DFT results

Crystal & Symmetry & Case & Method & Remark & Result \\
\hline
ferroelectric orthorhombic hafnium(IV) oxide & - & Zr$_{Hf}$–Ta$_{Hf}$ complex, q = -1, S = 1, approximate C1 symmetry & HSE06 hybrid DFT & the electron may be partly the host's own & N↑ − N↓ summed over all Hf atoms 0.14 electrons; N↑ − N↓ summed over all O atoms 0.51 electrons; N↑ − N↓ summed over all Ta atoms 1.31 electrons; N↑ − N↓ summed over all Zr atoms 0.05 electrons \\
ordered Hf$_{0.5}$Zr$_{0.5}$O$_2$ & Pc & Y$_{Zr}$–La$_{Hf}$ complex, polar orthorhombic phase, alternating Hf/Zr (001) layers, charge state -1, S = 1/2, approximately C1 symmetry & DD-PBE0 on HSE06 geometries & this charge is never the stable one; the defect's images may have set the spin's place & N↑ − N↓ summed over all Hf atoms -0.03 electrons; N↑ − N↓ summed over all La atoms 0.01 electrons; N↑ − N↓ summed over all O atoms 1.03 electrons; N↑ − N↓ summed over all Y atoms 0.00 electrons; N↑ − N↓ summed over all Zr atoms -0.01 electrons \\
HfSiO4 & I41/amd & La on Hf's site, charge +1, spin 1, about C1 symmetry & HSE06 hybrid DFT & the defect's images may have set the spin's place & N↑ − N↓ summed over all Hf atoms -0.04 electrons; N↑ − N↓ summed over all La atoms 0.01 electrons; N↑ − N↓ summed over all O atoms 2.06 electrons; N↑ − N↓ summed over all Si atoms -0.03 electrons \\